Computed values

Compound, Space group, Functional, Remark, Result
Cs3Pr2SmTe6, C2/m, r2SCAN+rVV10 shifted to the HSE06 gap, 4f levels left out, theoretical absorption onset relative to the band gap 0.70 eV; threshold energy for direct absorption of 10 per micrometer 2.70 eV; direct absorption coefficient at 589 nm 0.00 per μm; η_max of an ideal 0.5 μm thick solar cell (direct transitions only) 7.6 %
Co4ScSn6, I-42m, DFT (r2SCAN), -, volume per atom 18.4 Å³/atom
Au2PbRb2, C2/c, DFT (r2SCAN), -, R(450 nm) 45 %; R(550 nm) 45 %; R(633 nm) 45 %; R(650 nm) 45 %
AgAl6Zn, Amm2, DFT (r2SCAN), -, V_zz at the Ag nucleus -0.57 ×10²¹ V/m²; silver electric field gradient (EFG) asymmetry parameter 0.04; V_zz at the Zn nucleus -0.35 ×10²¹ V/m²; zinc electric field gradient (EFG) asymmetry parameter 0.99; Zn quadrupolar coupling constant C_Q (absolute value) 1.03 MHz; highest ν_NQR(Zn) 0.272 MHz
AgAu4CaMg2, R-3m, DFT (r2SCAN), -, Im ε_inter at ħω = 3 eV 5.5; Im ε_inter at ħω = 5 eV 3.7
Sb, Pmma, r2SCAN+rVV10, -, Sb 5s orbital occupancy per atom 1.8; occupied Sb 5s band centre relative to E_F -9.31 eV; Sb 5p orbital occupancy per atom 3.2; occupied Sb 5p band centre relative to E_F -3.31 eV
AlNiRuZr, F-43m, DFT (r2SCAN), "metallic, and in good metals electrons carry most of the heat", K/G 2.78; longitudinal acoustic velocity 5.81 km s⁻¹; speed of sound (transverse waves) 2.86 km s⁻¹; average sound velocity 3.21 km s⁻¹; Debye temperature θ_D 389 K; amorphous limit of the lattice thermal conductivity 1.1 W/(m·K)
CuGa8Zn2, C2/m, DFT (r2SCAN), -, real part of the dielectric constant at a wavelength of 633 nm -28; Im(ε) at 633 nm 33
CeIn2Pd, Cmcm, DFT (r2SCAN), -, Ce magnetic moment 1.06 μB
CuLaS2, P2_1/c, DFT (r2SCAN), -, V_zz at the La nucleus -8.66 ×10²¹ V/m²; lanthanum electric field gradient (EFG) asymmetry parameter 0.10; La quadrupolar coupling constant C_Q (absolute value) 43.1 MHz; highest ν_NQR(La) 9.23 MHz; V_zz at the Cu nucleus 2.29 ×10²¹ V/m²; copper electric field gradient (EFG) asymmetry parameter 0.22
CaZn10Al2, Fmmm, DFT (r2SCAN), -, shortest Zn–Zn bond length 2.55 Å; d_NN(Zn–Al) 2.60 Å; d_NN(Ca–Zn) 3.12 Å
SrCu3Pd4O12, Im-3, DFT (r2SCAN), -, ⟨μ_spin(Cu)⟩ including induced moments 0.91 μB
LiPmS2, R-3m, hybrid DFT (HSE06), 4f levels left out, theoretical minimum direct band gap 3.58 eV
Lu4Hf3O12, P-1, GW (G0W0@r2SCAN), -, theoretical E_gap 6.75 eV
Al2IrMg, Cmcm, DFT (r2SCAN), -, bulk modulus K 96 GPa
Fe6MnV, Pm-3, DFT (r2SCAN), -, saturation magnetic polarisation J_s 1.34 T; degree of spin polarisation at the Fermi energy -45 %
AuRhZr6, Pm-3, DFT (r2SCAN), -, "abs. cross section per particle volume (small sphere in water, 400–700 nm) 15 μm²/μm³; abs. cross section per particle volume (small sphere in water, 700–1350 nm) 3.5 μm²/μm³"
Ge3Mn3O15Sr4, P6_3/m, r2SCAN+U, -, Im ε_inter at ħω = 3 eV 0.81; Im ε_inter at ħω = 5 eV 1.9
ordered Mg0.5Zn0.5Zr, P4mm, DFT (r2SCAN), -, volume per atom 20.5 Å³/atom
RbPuS4, P4/nbm, DFT (r2SCAN), -, volume per atom 25.2 Å³/atom
B2CLu, Pbam, DFT (r2SCAN), -, V_zz at the Lu nucleus -8.31 ×10²¹ V/m²; lutetium electric field gradient (EFG) asymmetry parameter 0.32; Lu quadrupolar coupling constant C_Q (absolute value) 701 MHz; highest ν_NQR(Lu) 149 MHz; V_zz at the C nucleus 0.83 ×10²¹ V/m²; carbon electric field gradient (EFG) asymmetry parameter 0.38
Bi2MgS4, R-3m, r2SCAN+rVV10, -, theoretical E_gap 1.50 eV
BaPtZr, P4/nmm, DFT (r2SCAN), -, width of the photon-energy range with hyperbolic dispersion 0.00 eV; average interband ε₂ between 800 and 2500 nm 17
NiPt2, P-3m1, DFT (r2SCAN), -, V_zz at the Ni nucleus -1.60 ×10²¹ V/m²; nickel electric field gradient (EFG) asymmetry parameter 0.00; Ni quadrupolar coupling constant C_Q (absolute value) 6.25 MHz; highest ν_NQR(Ni) 3.13 MHz